First-principles data

1. TiSiO4 (titanium orthosilicate) in Cmmm, No. 65, at 15 GPa: LDA+U computed smallest direct gap 1.415 eV
2. MgY3C in Pm-3m, No. 221, +2% uniaxial strain along [110]: r2SCAN cell volume per atom 25.1 A^3/atom
3. K2NaVO8 in I-42m, No. 121: MACE-MPA-0+D3(BJ) (machine-learned potential) cell volume per atom 14.1 A^3/atom
4. B4PAsSb2 in Pmm2, No. 25, at 6 GPa: B1WC computed smallest direct gap 1.024 eV